Simulation summary

- Ta3Nb2VC6 (C2/m), (010) surface, 4.7 Å film: HSE06 density of states within about 0.2 eV of the Fermi level 0.385 states/eV per atom
- rhombohedral Mn3Co3Si2 (No. 160), (11-20) facet, 7.9 Å thick film: GGA-PBEsol (remark: doubtful: the cells may be in different spin or electronic states, so their differences needn't come from the stated change) density of states within about 0.2 eV of the Fermi level 0.704 states/eV per atom, spin polarisation near the Fermi level 34.81 %, largest spin moment on one atom 3.215 μB
- NbRhPt3, (001) slab, approximately 8 Å in thickness, {110}-oriented in the parent tetragonal frame, vanadium in place of the outermost niobium: HSE06 density of states within about 0.2 eV of the Fermi level 0.568 states/eV per atom
- orthorhombic MnFe2Ga (No. 71), (010) facet, 4.0 Å thick film: LDA density of states within about 0.2 eV of the Fermi level 1.202 states/eV per atom, spin polarisation near the Fermi level -27.66 %, largest spin moment on one atom 3.091 μB
- tetragonal LaYBC2 (No. 107), (100) facet, 5.6 Å thick film: WC density of states within about 0.2 eV of the Fermi level 0.663 states/eV per atom
- orthorhombic Ti3C (No. 71), (010) facet, 12.5 Å thick film: GGA-PBEsol density of states within about 0.2 eV of the Fermi level 0.898 states/eV per atom
- rhombohedral In3Se4 (No. 166), nanosheet, number of layers: 1: LDA density of states within about 0.2 eV of the Fermi level 0.174 states/eV per atom
- rhombohedral Ti2WMoC4 (No. 160), (11-20) facet, 7.6 Å thick film: HSEsol density of states within about 0.2 eV of the Fermi level 0.277 states/eV per atom
- rhombohedral CoPt2Ni (No. 166), (11-20) facet, 8.0 Å thick film: vdW-DF-cx density of states within about 0.2 eV of the Fermi level 1.367 states/eV per atom, spin polarisation near the Fermi level -59.70 %, largest spin moment on one atom 2.078 μB
- IrIn (C2/m): HSE03 density of states within about 0.2 eV of the Fermi level 0.432 states/eV per atom
- Y2ScIn2 (P4/mbm), (100) surface, 3.9 Å film: GGA-PBEsol density of states within about 0.2 eV of the Fermi level 2.017 states/eV per atom
- tetragonal VPd2Zn (No. 123), (110) facet, 3.9 Å thick film: HSE06 density of states within about 0.2 eV of the Fermi level 0.661 states/eV per atom